DFT results

3C-SiC [F-43m], interstitial Cr, with the pure elements as reservoirs by rev-vdW-DF2 with HSE06 band edges (remark: a lower state may be missing; not checked against measurements) -> formation energy for E$_F$ in the middle of the band gap 5.31 eV, favored charge state for the Fermi level at the gap center 1 e
Fe adatom on free-standing 1H-WS$_2$ monolayer with a WS_6 vacancy, one W removed with all six nearest S, adatom at its adsorption site, supercell with 74 sheet atoms by r2SCAN+rVV10 -> ε$_{HOMO}$ relative to E$_{vac}$ on the atom's side -5.74 eV, ε$_{LUMO}$ relative to E$_{vac}$ on the atom's side -5.58 eV
baddeleyite-type hafnium dioxide, (V$_\text{O}$ + V$_\text{Hf}$) complex, charge -3, spin 1/2, on the O site with 3 Hf at a mean 2.08 Å, about C1 symmetry, nucleus: O with 3 Hf at 2.05 to 2.11 Å, 2.11 Å from the atom with the most spin by HSE06 -> isotropic hyperfine parameter a for ¹⁷O -7.69 MHz, A$_{dip}$(¹⁷O) (A∥ = A$_{iso}$ + 2A_dip) -3.80 MHz, eQV_zz/h at the ¹⁷O nucleus -1.12 MHz, asymmetry parameter η 0.80, spin density integrated over the atom's Voronoi cell 0.062 electrons, l = 0 projected spin population in the atom's PAW sphere 0.001 electrons
atomic Cl adsorbed on bare TiN(111), ending in Ti, surface coverage 1.08 /nm² by rev-vdW-DF2 -> shortest Cl-Ti bond length between adsorbate and surface 2.50 angstrom
surface reaction IrF$_3$* → IrF$_2$* + F* on the Si-terminated IrSi(011) surface (axes b < a < c) by rev-vdW-DF2 (remark: this method missed its lab check; further bonds break past the saddle) -> activation energy from the adsorbed reactant 0.13 eV
reaction 2 Ni(dmap)2(g) + 2 Si2Cl6(g) → Ni2Si(s) + 4 CH3N(CH3)CH2C(CH3)O(g) + 3 SiCl4(g) + 2 H2(g), dmap: 1-dimethylamino-2-propoxide by rev-vdW-DF2 (remark: this method missed its lab check, putting depositions too far uphill) -> ZPE-uncorrected reaction energy (electronic energies only) 0.25 eV, ΔG$_{rxn}$ (200 °C, each gas at 1 bar) -4.78 eV, ΔG$_{rxn}$ (300 °C, each gas at 1 bar) -5.67 eV, ΔG$_{rxn}$ (400 °C, each gas at 1 bar) -6.56 eV
N occupying the oxygen site in amorphous 2:3:1 In-Ga-Zn oxide, original O-site coordination: 1 Ga + 2 In at 1.87, 2.12 and 2.14 Å, respectively by HSE06 (remark: a learned potential made the glass; not checked against measurements, and a related check on crystals missed; one site in one model) -> (1-/1+) thermodynamic transition level above the valence band edge 1.97 eV
amorphous InGaZnO$_4$ containing an O_i defect, site forming a peroxide in charge state 0, one O bonded to Ga (1.91 Å) and In (2.13 Å), the other to two In (2.19 and 2.33 Å) by DD-PBE0 (remark: a learned potential made the glass; not checked against measurements, and a related check on crystals missed; a single hole may be bound too weakly; one site in one model; includes a lasting rearrangement of the glass) -> effective electron–electron correlation energy U -0.66 eV
amorphous indium gallium zinc oxide with an atomic ratio of In:Ga:Zn = 1:1:2, O atom (bonded to 1 Ga and 2 Zn; 3.00 Å from the defect) at interstitial H (charge +1; as a hydroxyl; nearest metals In at 2.5 Å, Zn at 2.5 Å, Zn at 2.5 Å, Ga at 2.9 Å and In at 3.2 Å) by HSE06 on r2SCAN geometries (remark: such values missed their lab check; a learned potential made the glass) -> ¹⁷O quadrupolar coupling constant C_Q 4.55 MHz
clean Ru(0001), Hf(NO3)4 adsorbed on a full inhibitor layer of aniline (bound by aniline → C6H6N* + ½ H2; 1.9 per nm²), 1.57 nm² periodic slab, gas held at 10 Pa by transition-state theory on r2SCAN+rVV10 (remark: not checked against measurements; with estimated vibrations) -> log₁₀ of the equilibrium fractional surface coverage of the undissociated molecule at 250 °C, reactions excluded 0.0
wurtzite Al0.75Sc0.25N with Ga on 33.3% of the cation sites, stress-free, one quasi-random Al20Ga16Sc12N48 cell by r2SCAN+rVV10 -> stiffened longitudinal acoustic velocity along c 8.32 km s⁻¹
porous organosilicate glass (SiCOH) with two methyl groups to three Si (modelled as Si27C18O45H54), reaction Si-O + HBr → Si-Br + H-O of one molecule with one Si-O bond, at one 1.64 Å bond picked for a low transition state, with the attacked Si bonded to 3 O and 1 C, and the leaving O to 2 Si at an angle of 128° to the bond by transition-state theory on r2SCAN+rVV10 (remark: not checked against measurements; the glass is a bond-switching model; rough, as the saddle's unstable mode wasn't resolved; no tunnelling or back reaction) -> log10 of the attempt frequency in s⁻¹ at 25 °C, including the zero-point energy factor 10.7, log10 rate coefficient (s⁻¹, molecule already at the bond, 400 °C) 3.1, log₁₀ k$_{eff}$ (effective rate per bond in s⁻¹, equilibrium with 1 bar gas, 400 °C) -1.5, log10 of the attempt frequency in s⁻¹ at 400 °C, including the zero-point energy factor 11.2, log10 rate coefficient (s⁻¹, molecule already at the bond, 900 °C) 6.6, log₁₀ k$_{eff}$ (effective rate per bond in s⁻¹, equilibrium with 1 bar gas, 900 °C) 1.3
Ta(HCl)(NH$_2$)Cl$_2$ adsorbed on the nitrogen-terminated (10$\bar{1}$1) face of epsilon-phase TaN by RPBE//rev-vdW-DF2 (remark: the same calculation in rev-vdW-DF2 missed its lab check; some starts fell apart, so it may be short-lived) -> energy of formation from Ta(s), HCl(g), NH$_3$(g) and H$_2$(g) -3.65 eV
RuCp2 adsorbed on bare Si(100), with buckled dimers (p(2×2)), not dissociated, surface concentration 0.85E14 cm-2 by r2SCAN+rVV10 (remark: partly dissociated, with a bond stretched by over 18%) -> shortest Ru-Si bond length between adsorbate and surface 2.40 angstrom, shortest C-Si bond length between adsorbate and surface 1.91 angstrom, largest adsorption-induced change in Ru-C bond length 0.690 angstrom, largest Δr(C–C) upon adsorption 0.102 angstrom, largest adsorption-induced change in C-H bond length 0.024 angstrom
CH$_3$CN on Ir(111) by detailed balance with unit sticking on optB88-vdW//rev-vdW-DF2 (remark: the same calculation in rev-vdW-DF2 missed its lab check on binding energies) -> log10 of the desorption rate constant in s⁻¹ at 200 °C 4.6, log10 of the desorption rate constant in s⁻¹ at 300 °C 6.8, log10 of the desorption rate constant in s⁻¹ at 400 °C 8.3
reactant complex of the gas-phase ligand exchange Rh(C2H4)2Cp + AlH3 → RhH(C2H4)2 + AlH2Cp, singlet state by PW6B95-D3(BJ)//ωB97X-D3(BJ) (remark: not checked against measurements) -> ΔH(298 K) relative to separated reactants -75.8 kJ mol⁻¹
Pd$_4$Lu$_3$ [#148], r2SCAN lattice parameters and atomic positions by PBEsol -> product of bulk resistivity and electron mean free path for current along a, with constant mean free path 22.4 ×10⁻¹⁶ Ω m², c-axis ρ₀λ figure of merit in the constant-mean-free-path approximation 22.1 ×10⁻¹⁶ Ω m², resistivity scaling figure of merit ρλ (constant-λ approximation, from orientation-averaged σ) 22.3 ×10⁻¹⁶ Ω m²
the gas-phase dissociative electron attachment e⁻ + EtCOOH → CH3CH2CO2 + H⁻, parent molecule: propionic acid by B2GP-PLYP-D3(BJ)//ωB97X-D3(BJ) (remark: not checked against measurements) -> thermodynamic energy threshold E$_{thr}$ at 0 K 4.12 eV
one Sn atom on defect-free freestanding single-layer 1T-SnS$_2$, at its final position after adsorption by r2SCAN+rVV10 -> net Bader charge of Sn 1.02 e, local magnetic moment on the Sn atom from Hirshfeld partitioning 0.00 Bohr magnetons, total spin moment of the cell 0 Bohr magnetons, minimum Sn–S distance 2.60 angstrom
clean Al(110) surface after uptake of 6.7 Br atoms/nm², reaction 1/2 Br2(g) → Br(surface), lateral cell area of 0.90 nm² by rev-vdW-DF2//r2SCAN+rVV10 (remark: r2SCAN+rVV10 missed its lab check) -> mean reaction energy between zero coverage and this coverage -1.96 eV, incremental reaction energy, averaged from 4.4 per nm² up to this coverage -1.91 eV
reaction MoHCp(CO)* → MoH(CO)* + (Cp)* on Mo(110) by rev-vdW-DF2 (remark: this method missed its lab check; the barrier may be too low, as DFT didn't follow the whole path; a much lower path may exist) -> activation energy from the adsorbed reactant 1.60 eV
gas-phase electron-impact dissociative ionization SnFBr + e⁻ → Br⁺ + SnF + 2e⁻ by r2SCAN-D4//ωB97X-D3(BJ) (remark: not checked against measurements) -> thermodynamic energy threshold E$_{thr}$ at 0 K 15.38 eV
180° domain wall on (110) in polar orthorhombic (Pca21) Hf$_{0.5}$Zr$_{0.5}$O$_2$, with the tetragonal pattern kept and the polar layers shifted by half a cell, cations ordered in planes that alternate along b by HSE06 on r2SCAN+rVV10 geometries (remark: not checked against measurements) -> computed bandgap (of a single domain, on the supercell's k-mesh) 5.69 eV, computed bandgap (with the walls, on the supercell's k-mesh) 5.48 eV, E$_{VBM}$ − E$_{VBM}$(single domain) 0.15 eV, conduction-band edge shift relative to a single domain -0.06 eV
gas-phase EI fragmentation pathway FeBr(CO)$_3$ + e⁻ → [FeBr(CO)$_2$]⁺ + CO + 2e⁻ by PBE0-D3(BJ)//ωB97X-D3(BJ) (remark: not checked against measurements; a ground state's spin is unsure) -> thermodynamic energy threshold E$_{thr}$ at 0 K 8.67 eV